Calculated properties

Calculations on tetragonal La5PtSe4 in I4/mmm, no. 139 with r2SCAN+rVV10 (remark: metallic, and in good metals electrons carry most of the heat) yield an electronic thermal conductivity at room temperature from the Wiedemann–Franz law (r2SCAN) of 11 W/mK, a K/μ of 2.19, a longitudinal sound velocity vL of 4.12 km/s, a transverse sound velocity of 2.20 km/s, a mean sound velocity vm of 2.45 km/s, a θD of 241 K and an amorphous limit of the lattice thermal conductivity of 0.51 W/mK.

Calculations on rhombohedral Sr2Pd3Ag in R-3m, no. 166 with r²SCAN (remark: metallic, and in good metals electrons carry most of the heat) yield an electronic part of the thermal conductivity at room temperature derived from the electrical resistivity via the W–F law of 58 W/mK, a K/μ of 2.55, a longitudinal sound velocity vL of 3.93 km/s, a transverse sound velocity of 2.00 km/s, a mean sound velocity vm of 2.24 km/s, a θD of 241 K and an amorphous limit of the lattice thermal conductivity of 0.58 W/mK.

Calculations on L12 HfAl3 with r²SCAN (remark: metallic, and in good metals electrons carry most of the heat) yield an electronic part of the thermal conductivity at room temperature derived from the electrical resistivity via the W–F law of 89 W/mK, a K/μ of 1.59, a longitudinal sound velocity vL of 5.70 km/s, a transverse sound velocity of 3.33 km/s, a mean sound velocity vm of 3.69 km/s, a θD of 430 K and an amorphous limit of the lattice thermal conductivity of 1.1 W/mK.

With r²SCAN, we obtain for hexagonal Nb4ZnInC2 in P-6m2, no. 187 (remark: metallic, and in good metals electrons carry most of the heat) an electronic part of the thermal conductivity at room temperature derived from the electrical resistivity via the W–F law of 18 W/mK, a K/μ of 1.63, a longitudinal sound velocity vL of 6.25 km/s, a transverse sound velocity of 3.63 km/s, a mean sound velocity vm of 4.02 km/s, a θD of 484 K and an amorphous limit of the lattice thermal conductivity of 1.2 W/mK.

Calculations on orthorhombic La2PdCu3 in Fmmm, no. 69 with r²SCAN (remark: metallic, and in good metals electrons carry most of the heat) yield an electronic part of the thermal conductivity at room temperature derived from the electrical resistivity via the W–F law of 20 W/mK, a K/μ of 5.19, a longitudinal sound velocity vL of 3.59 km/s, a transverse sound velocity of 1.41 km/s, a mean sound velocity vm of 1.59 km/s, a θD of 172 K and an amorphous limit of the lattice thermal conductivity of 0.47 W/mK.

With r²SCAN, we obtain for L10 FePd in P4/mmm, no. 123 (remark: metallic, and in good metals electrons carry most of the heat) an electronic thermal conductivity at room temperature from the Wiedemann–Franz law (PBEsol) of 320 W/mK, a K/μ of 2.45, a longitudinal sound velocity vL of 5.30 km/s, a transverse sound velocity of 2.72 km/s, a mean sound velocity vm of 3.05 km/s, a θD of 380 K and an amorphous limit of the lattice thermal conductivity of 1.0 W/mK.

Calculations on Ca2AlSi3 in Imm2 with r²SCAN (remark: metallic, and in good metals electrons carry most of the heat) yield an electronic part of the thermal conductivity at room temperature derived from the electrical resistivity via the W–F law of 21 W/mK, a K/μ of 1.60, a longitudinal sound velocity vL of 6.60 km/s, a transverse sound velocity of 3.85 km/s, a mean sound velocity vm of 4.27 km/s, a θD of 461 K and an amorphous limit of the lattice thermal conductivity of 1.0 W/mK.

With r²SCAN, we obtain for CuCo2S4 in Fd-3m (remark: metallic, and in good metals electrons carry most of the heat) an electronic part of the thermal conductivity at room temperature derived from the electrical resistivity via the W–F law of 7.9 W/mK, a K/μ of 2.62, a longitudinal sound velocity vL of 6.17 km/s, a transverse sound velocity of 3.10 km/s, a mean sound velocity vm of 3.48 km/s, a θD of 420 K and an amorphous limit of the lattice thermal conductivity of 1.1 W/mK.

With r²SCAN, we obtain for tetragonal Sc3Ge2 in P4/mbm, no. 127 (remark: metallic, and in good metals electrons carry most of the heat) an electronic part of the thermal conductivity at room temperature derived from the electrical resistivity via the W–F law of 11 W/mK, a K/μ of 1.60, a longitudinal sound velocity vL of 6.02 km/s, a transverse sound velocity of 3.52 km/s, a mean sound velocity vm of 3.90 km/s, a θD of 428 K and an amorphous limit of the lattice thermal conductivity of 0.99 W/mK.

Calculations on tetragonal YSc3Zn4 in P4/mmm, no. 123 with r²SCAN (remark: metallic, and in good metals electrons carry most of the heat) yield an electronic part of the thermal conductivity at room temperature derived from the electrical resistivity via the W–F law of 22 W/mK, a K/μ of 1.69, a longitudinal sound velocity vL of 5.18 km/s, a transverse sound velocity of 2.98 km/s, a mean sound velocity vm of 3.31 km/s, a θD of 366 K and an amorphous limit of the lattice thermal conductivity of 0.85 W/mK.

With r²SCAN, we obtain for hexagonal Ti6NiAs2 in P-62m, no. 189 (remark: metallic, and in good metals electrons carry most of the heat) an electronic part of the thermal conductivity at room temperature derived from the electrical resistivity via the W–F law of 12 W/mK, a K/μ of 1.74, a longitudinal sound velocity vL of 6.69 km/s, a transverse sound velocity of 3.81 km/s, a mean sound velocity vm of 4.24 km/s, a θD of 505 K and an amorphous limit of the lattice thermal conductivity of 1.3 W/mK.

Calculations on orthorhombic Y2Ni2Si in Immm, no. 71 with r²SCAN (remark: metallic, and in good metals electrons carry most of the heat) yield an electronic part of the thermal conductivity at room temperature derived from the electrical resistivity via the W–F law of 17 W/mK, a K/μ of 2.57, a longitudinal sound velocity vL of 5.13 km/s, a transverse sound velocity of 2.59 km/s, a mean sound velocity vm of 2.91 km/s, a θD of 332 K and an amorphous limit of the lattice thermal conductivity of 0.84 W/mK.